Q: What does ωB97M-V/SMD//B3LYP-D4 give for Al–Sb bond oxidation in AlCl2(H2O)-SbH2 (AlSb cluster model) by aqueous H2O2 (3 more waters included explicitly, 1 mol dm⁻³ etchant, oxidation proceeds stepwise) (remark: this method missed its lab check; includes the metal's uptake of water; the metal may hold too few waters)?
A: The G(reactant complex) − G(separated reactants) at 25 °C is 2.9 kJ/mol, the G(TS1) − G(separated reactants) for Al–O formation at 25 °C is 17.0 kJ/mol, the G(intermediate) − G(separated reactants) at 25 °C (bond intact, new non-aqua ligand on the metal) is 10.4 kJ/mol, the ΔG‡ of TS2 measured from the separated reactants at 25 °C (Sb–O formation with Al–Sb and O–O scission and H transfer) is 44.1 kJ/mol and the Gibbs free energy of the product complex relative to the separated reactants at 25 °C is -437.6 kJ/mol.

Task: estimate the ωB97M-V//ωB97X-D3(BJ) result for the gas-phase ion-pair formation e⁻ + Pd(OH)(Me-amd) → Pd(Me-amd)⁺ + OH⁻ + e⁻ (Me-amd: N,N'-dimethylacetamidinato) (remark: not checked against measurements).
Answer: 0 K thermochemical limit for the reaction 7.80 eV

Task: estimate the rev-vdW-DF2 with HSE06 band edges result for the point defect Ni_Y in trigonal YOF (chemical potentials referenced to the elemental phases) (remark: not checked against measurements).
Answer: midgap formation energy 8.64 eV and equilibrium charge state for a mid-gap Fermi level -1 e

Task: estimate the G0W0@ωB97X-D3(BJ)//ωB97X-D3(BJ) result for gaseous ScFCl2 (name: dichlorofluoroscandium) (remark: not checked against measurements).
Answer: ionisation energy of occupied level 7, counted from the highest, degenerate levels grouped 24.4 eV and ionisation energy of occupied level 8, counted from the highest, degenerate levels grouped 35.5 eV

Task: estimate the r²SCAN+rVV10 result for the band of the O-H stretch of hydrogen-bonded OH bonded to two Zr (the lower in wavenumber of 2 such; one mode per cell) at the reacting site after the step O-H* + MoO2Cl2 → O-MoO2Cl* + HCl on hydroxylated m-ZrO2(001) surface at a bridging OH coverage of 7.5 nm⁻² (in-plane cell area of 1.1 nm²) (remark: the product may have lower forms).
Answer: ⟨d⟩ of the stretching bonds 0.993 Å, Cartesian IFC between the bonded atoms in the bond direction 35.4 eV/Å² and H-bond contact distance between H and O 1.79 Å

Task: estimate the DD-r²SCAN result for Ni on La's site in hexagonal La2O3 in P-3m1 (net spin 2 μB at charge -1 and 1 μB at charge -2, in a metastable form at charge -1) (remark: it has rearranged away from the named sites).
Answer: (2−/−) charge transition level above the VBM 4.04 eV and (2−/−) charge transition level below the CBM 2.00 eV

Task: estimate the r²SCAN with half a core hole result for an O atom (neighbours Ga at 1.81 Å (which has 4 O), Zn at 1.92 Å (4 O), Ga at 1.95 Å (5 O)) in amorphous Ga-Zn oxide (Ga:Zn = 1:1) (defect-free, quenched sample 4, 1 eV broadening, energy scale calibrated to ZnO's measured peak) (remark: such values missed their lab check; a learned potential made the glass).
Answer: 5th peak energy in O K-XANES (of 5 peaks) 546.5 eV

Q: What does HISS give for near-interfacial V_O defect with one S atom added, a-Al2O3 on a-InGaZnO4 (z = 0.7 Å into amorphous InGaZnO4, with z = 0 at interface 2) (remark: one site in one model; shallow levels aren't counted; the passivant doesn't stay bonded at the defect; includes a wider rearrangement of the stack; a more oxidized form may be more stable; its depth differs with its charge)?
A: The thermodynamically stable charge state with EF at the valence band maximum of amorphous InGaZnO4 is 6 e.

Q: What does harmonic transition-state theory on RPBE//rev-vdW-DF2 give for hydrogen abstraction from CH3OH* by acac*, yielding CH3O* and Hacac*, on Ir(100) (Hacac: acetylacetone (enol), acac: acetylacetonate) (remark: close to its periodic image, so may depend on the cell's size)?
A: The log10 of the site-normalized forward rate constant in s⁻¹ at unit coverages, 200 °C is 3.4, the log10 of the site-normalized forward rate constant in s⁻¹ at unit coverages, 300 °C is 4.8, the log10 of the site-normalized forward rate constant in s⁻¹ at unit coverages, 400 °C is 5.8 and the lg(k_rev/s⁻¹) at 300 °C, site-normalised, unit coverages is 5.2.

Q: What does HSE give for the (Nb_Hf + Si_Hf) complex in m-HfO2 (N↑ − N↓ equivalent to 1 μB at q = 0 and 2 μB at q = -1, higher-lying local minimum at q = -1) (remark: such energies were too low in their lab check)?
A: The vertical optical ionization energy, electron to the conduction band, initial charge state -1 is 1.61 eV.

Task: estimate the PBE0-D3(BJ)//ωB97X-D3(BJ) result for the product complex of the vapor-phase ligand redistribution GaF3 + SiH(CH3)3 → GaHF2 + SiF(CH3)3 (S = 0) (remark: not checked against measurements).
Answer: relative enthalpy at 298 K (vs. separated reactants) -163.6 kJ/mol

Q: What does HSE give for the (Al_Hf + Ti_Hf) complex in HfZrO4 in Pc (polar orthorhombic phase, Hf and Zr in alternate (001) planes, charge 0, spin 1/2, about C1 symmetry, nucleus: Zr with 7 O at 2.01 to 2.28 Å, 2.25 Å from the atom with the most spin) (remark: a lower, rearranged state exists; the isotropic part is numerically unsure by about 3 MHz; the isotropic part lacks core polarization)?
A: The smallest-magnitude principal value of the ⁹¹Zr hyperfine tensor is 5.03 MHz, the intermediate-magnitude principal value of the ⁹¹Zr hyperfine tensor is 6.26 MHz and the A(⁹¹Zr) principal value (largest in magnitude) is 6.75 MHz.

Q: What does GGA-PBEsol give for interstitial O at the Σ5 (210)[001] symmetric tilt grain boundary in rock-salt TiN (one solute atom per 0.80 nm²) (remark: not checked against measurements)?
A: The E_seg at the most stable site, relative to a bulk TiN interstitial site (negative = bound) is -5.21 eV.

Task: estimate the GGA-PBEsol result for BeTe in F-43m (under [110] uniaxial tensile stress) (remark: the same calculation in r2SCAN missed its lab check).
Answer: ideal tensile strength σ_ideal at the first Cauchy stress maximum 12.1 GPa

Task: estimate the HSE06 on r²SCAN geometries result for a Zn atom (bonded to 4 O; 3.49 Å from the defect) at an O vacancy with one H 2.5 Å away (charge -1; as H on metal; the missing O was bonded to 2 In, 1 Ga and 1 Zn; the metals nearest to the vacant site are In at 1.8 Å, In at 1.9 Å, In at 2.7 Å, In at 3.3 Å and Ga at 3.6 Å) in amorphous indium gallium zinc oxide with an atomic ratio of In:Ga:Zn = 5:1:3 (remark: such values missed their lab check; a learned potential made the glass; it may ionize in a larger cell; metals trap two of the electrons, and in HSE06 such forms are almost never as stable as charge +1).
Answer: nuclear quadrupole coupling constant C_Q of ⁶⁷Zn 16.4 MHz

Task: estimate the harmonic transition-state theory on rev-vdW-DF2 result for HCl_ads + O_ads -> OH_ads + Cl_ads on NiAl(100) (Al-terminated) (remark: this method missed its lab check on barriers; no saddle, as the path falls straight to the products; a reactant or product has no intact minimum).
Answer: lg(k_rev/s⁻¹) at 300 °C, site-normalised, unit coverages -1.4

Q: What does r²SCAN + T-matrix give for the point defect Co_Ga in ZnInGaO4 in R3m (ordered supercell, q = 0, 2 unpaired spins) (remark: not checked against measurements; leaves out scattering by the defect's spin or reorientation; the real, disordered material conducts heat much less well)?
A: The lowest frequency of resonant phonon scattering, identified from phase shifts, sharp or broad is 4.9 THz.

Q: What does HSE06 on r²SCAN+rVV10 geometries give for the bilayer of one H-MoTe2 layer on one polar α-In2Se3-type Ga2Te3 layer (2×2 on √3×√3 cells, rotated by 30°, the polar layer strained to fit, the polar layer's dipole towards H-MoTe2, which lies on its fourfold side) (remark: not checked against measurements)?
A: The valence band offset (H-MoTe2's edge minus the polar layer's) is -0.564 eV, the valence band edge of H-MoTe2 relative to the vacuum below the polar layer is -6.094 eV, the conduction band offset (H-MoTe2's edge minus the polar layer's) is 0.248 eV and the conduction band edge of H-MoTe2 relative to the vacuum below the polar layer is -4.570 eV.

Task: estimate the PBE0-D3(BJ) on r²SCAN+rVV10 geometries result for amorphous-phase WO3 (based on 3 structures with 108 atoms each) (remark: a learned potential made the glass; its cells are open ones, with large voids).
Answer: computed median Γ–Γ gap including band-tail levels 4.42 eV

Task: estimate the DD-PBE0 on HSE06 geometries result for Si on Al's site next to interstitial N in wurtzite AlN in P63mc (charge +1, spin 1/2, about Cs symmetry, nucleus: N with 1 N at 1.35 Å, 1 Si at 1.70 Å and 3 Al at 2.17 to 2.24 Å, part of the defect and with the most spin).
Answer: ¹⁴N isotropic hyperfine coupling constant 15.5 MHz, dipolar hyperfine coupling T of ¹⁴N (A∥ = A_iso + 2T) 25.5 MHz, ¹⁴N nuclear quadrupole coupling constant -4.46 MHz and Voronoi spin population of the atom 0.485 electrons

Task: estimate the PBE0-D3(BJ)//ωB97X-D3(BJ) result for the product complex of the gas-phase silylation Ir(acac)3 + SiH4 → Ir(SiH3)(acac)2 + Hacac (singlet; Hacac: acetylacetone (enol), acac: acetylacetonate) (remark: not checked against measurements).
Answer: relative enthalpy at 298 K (vs. separated reactants) -32.4 kJ/mol

Q: What does r²SCAN give for cubic SrTiO3 (Pm-3m) with Y on 12.5% of the Sr sites (2.1×10²¹ cm⁻³) (periodic array of neutral dopants, at the undoped r2SCAN lattice, no spin-orbit coupling) (remark: the same calculation in HSE06 missed its lab check; forms that distort the whole host were lower)?
A: The Fermi level position above the VBM is 2.713 eV, the electron Drude effective mass is 0.816 m_e and the plasma energy Ep without background dielectric screening is 1.88 eV.

Q: What does transition-state theory on r²SCAN+rVV10 give for the reaction Ni(CO)4 → Ni(CO)3* + CO (neutral ligand's displacement) on OH-terminated α-cristobalite SiO2(101), 4.9 single SiOH/nm² (A = 1.63 nm² per surface cell) (remark: not checked against measurements)?
A: The log10 of the gas-surface reaction rate in s⁻¹ per free site at a reactant gas pressure of 1 Torr and 100 °C is -8.9, the log10 of the gas-surface reaction rate in s⁻¹ per free site at a reactant gas pressure of 1 Torr and 200 °C is -6.5, the log10 of the gas-surface reaction rate in s⁻¹ per free site at a reactant gas pressure of 1 Torr and 300 °C is -4.8, the log10 of the gas-surface reaction rate in s⁻¹ per free site at a reactant gas pressure of 1 Torr and 400 °C is -3.7, the log10 of the rate coefficient in s⁻¹ for crossing the barrier out of the adsorbed state at 100 °C is -3.3 and the log10 of the rate coefficient in s⁻¹ for crossing the barrier out of the adsorbed state at 200 °C is 0.3.

Task: estimate the GGA-PBEsol result for Rh on Si's site in diamond cubic Si in Fd-3m (neutral, 1 unpaired electron) (remark: rough, as its electronic state depends on the k-points).
Answer: on-site IFC of Rh (softest axis) 13.6 eV/Å², intermediate principal on-site spring constant k_mid of rhodium 13.6 eV/Å² and on-site force constant of Rh along the stiffest direction 16.2 eV/Å²